DFT results

At the r2SCAN meta-GGA level, CoZnGe in P4/nmm, #129 shows a net magnetic moment μ of 0.00 μ_B/atom.
According to r²SCAN+rVV10, anti-La2O3-type Mg<sub>3</sub>Sb<sub>2</sub> has a net magnetic moment μ of 0.00 μ_B/atom.
According to r²SCAN+rVV10, Li<sub>2</sub>InAlS<sub>4</sub> in P-42m, #111 has a net magnetic moment μ of 0.00 μ_B/atom.
At the r2SCAN meta-GGA level, TaOs<sub>6</sub>Ir<sub>3</sub> in R3m, #160 shows a net magnetic moment μ of 0.00 μ_B/atom.
At the r2SCAN meta-GGA level, NiGeAs in Pmn21 shows a net magnetic moment μ of 0.00 μ_B/atom.
At the r2SCAN meta-GGA level, thallium tungstate (Tl<sub>2</sub>WO<sub>4</sub>) in P-3m1, #164 shows a net magnetic moment μ of 0.00 μ_B/atom.
At the r2SCAN meta-GGA level, CaPbMnO4 in Aea2 shows a net magnetic moment μ of 0.00 μ_B/atom.
According to r2SCAN meta-GGA, Ba<sub>2</sub>Ca<sub>2</sub>Fe<sub>4</sub>O<sub>9</sub> in I4/mmm, #139 has a net magnetic moment μ of 0.00 μ_B/atom.
According to r2SCAN meta-GGA, LaNiBi2 in P4/nmm has a net magnetic moment μ of 0.00 μ_B/atom.
According to r²SCANh, HfTi2O6 in C2/m has a net magnetic moment μ of 0.00 μ_B/atom.
At the r2SCAN meta-GGA level, Li6Ge2O7 in P-1 shows a net magnetic moment μ of 0.00 μ_B/atom.
According to r²SCAN+rVV10, MnThSe3 in Cmcm has a net magnetic moment μ of 0.00 μ_B/atom.
According to r2SCAN meta-GGA, ZrSiB in Cmcm, #63 has a net magnetic moment μ of 0.00 μ_B/atom.
At the r2SCAN meta-GGA level, magnesium silicon nitride (MgSiN<sub>2</sub>) in P4<sub>1</sub>2<sub>1</sub>2, #92 shows a net magnetic moment μ of 0.00 μ_B/atom.
According to DFT (PBE), YCuSi in P6<sub>3</sub>/mmc, #194 has a net magnetic moment μ of 0.00 μ_B/atom.
At the r²SCAN+rVV10 level, AgGaSiSe<sub>4</sub> in I-4, #82 shows a net magnetic moment μ of 0.00 μ_B/atom.